DFT results

## Sn2Pt2PdNi (Pm, #6)
r2SCAN results
remark: doubtful: a label or description may not fit the structure that was computed
energy of mixing from PdPtSn and NiPtSn in the P21/m structure: 30.42 meV/atom